With DFT (r2SCAN), we obtain for NiRhBi4 (space group P2/m) a K0 of 85 GPa.